Calculations on rhombohedral ZnSiO3 (space group R32) with SevenNet-0 (machine-learned potential) yield a formation energy of -2.05 eV/atom. Experiment gives ZnSiO3 (phase not stated) a formation enthalpy of -294.6 kcal/mol (298 K).

With r²SCAN+rVV10, we obtain for tetragonal Ti2Ni (space group I4/mcm) (remark: doubtful: it includes the strain energy of another functional's geometry) a formation energy of -0.26 eV/atom. Experimentally, Ti2Ni (Fd-3m) has a formation enthalpy of -83.68 kJ/mol (298 K).

With DFT (PBEsol), we obtain for cubic Ba2BiIrO6 (space group Fm-3m) a formation energy of -1.78 eV/atom.

With PBE+U, we obtain for CoHfTa2O8 (space group P2) a formation energy of -3.19 eV/atom.

Calculations on tetragonal YInN2 (space group P4/mmm) with LAK yield a formation energy of -0.90 eV/atom.

Calculations on orthorhombic Mn3O4 (space group Fdd2) with DFT (PBEsol) yield a formation energy of -1.65 eV/atom. When Mn3O4 (spinel) is measured, the formation enthalpy is -331.4 kcal/mol (298 K).

Calculations on cubic Sn2ScIn (space group Fm-3m) with DFT (PBE) yield a formation energy of -0.07 eV/atom.

With DFT-LDA, we obtain for rhombohedral Nb3MoO6 (space group R3) (remark: doubtful: it includes the strain energy of another functional's geometry) a formation energy of -2.46 eV/atom.

Calculations on trigonal Pb2CdSe3 (space group P-3m1) with MACE-MPA-0 (machine-learned potential) yield a formation energy of -0.54 eV/atom.

Calculations on VNbS4 (space group P2/m) with PET-OMat-S (machine-learned potential) yield a formation energy of -0.81 eV/atom.

Calculations on rhombohedral CoAuGa2Al2 (space group R-3m) with PW91 (remark: doubtful: it includes the strain energy of another functional's geometry) yield a formation energy of -0.33 eV/atom.

Calculations on tetragonal PrMn4Al8 (space group I4/mmm) with DFT (PBE) yield a formation energy of -0.32 eV/atom.